We ran r2SCAN on the (100) surface of RbAsOF2 (P212121) (remark: perhaps lowered by a distortion) and found that its specific surface energy is 0.2 J/m^2. We ran HSE06 on YCaPS (R3m, rhombohedral) and found that its calculated band gap Eg is 1.2 eV.